Calculated properties

Compound  Symmetry  System  Functional  Remark  Result
Al5AgCu4  P4/mmm, tetragonal  -  SOGGA11  -  DOS within ~0.2 eV of EF 0.341 states/eV per atom
Zn5Pd4Pt  P4/mmm, tetragonal  -  HSE06  -  DOS within ~0.2 eV of EF 0.216 states/eV per atom
AlHg2LiSe4  I-4, tetragonal  -  HSE06  -  calculated bandgap 1.8 eV
Sc4SSe5  C2/m  -  PET-OMAD-S (machine-learned potential)  -  G_Hill 28.68 GPa; isotropic Young's modulus in the Voigt–Reuss–Hill (VRH) scheme 70.63 GPa; Poisson's ratio (Voigt–Reuss–Hill average) 0.231; longitudinal acoustic velocity (polycrystalline average) 4.296 km s⁻¹; transverse sound velocity vt of the polycrystalline aggregate 2.540 km s⁻¹; elastic-constant Debye temperature TD 296.0 K
Ca2Cu2ZnO2S2  I4/mmm  -  SCAN  -  calculated lowest direct band-gap energy E_dir 1.642 eV
LiCo3C  Pm-3m  -  LDA  -  net spin moment 0.4 μB/atom
Ge7Si  P-4m2, tetragonal  (001) in-plane biaxial strain of -0.8%  GFN1-xTB (tight binding)  -  mean atomic volume 24 A^3/atom
MoZrSi  P-62m, hexagonal  -  optPBE-vdW  -  DOS within ~0.2 eV of EF 1.096 states/eV per atom
TiB4  Immm, orthorhombic  -  TM  -  DOS within ~0.2 eV of EF 0.275 states/eV per atom
PdGeSe4  P2/m, monoclinic  (100) in-plane biaxial strain of +1%  PBEsol+DMFT  -  largest paramagnetic-state d-shell local moment at long times 0.030 Bohr magnetons; maximum equal-time d-shell moment 0.961 Bohr magnetons; quasiparticle mass enhancement 1.015
Sc4BSb2  I4/mmm, tetragonal  (100) in-plane biaxial strain of -2%  r2SCAN  -  DOS within ~0.2 eV of EF 0.629 states/eV per atom; elastic strain energy 11.65 meV atom⁻¹; mean in-plane stress (negative in compression) -4.413 GPa
Al5Nb  R32, rhombohedral  -  MACE-MPA-0 (machine-learned potential)  without LO-TO splitting  top zone-centre optical mode 349 cm^-1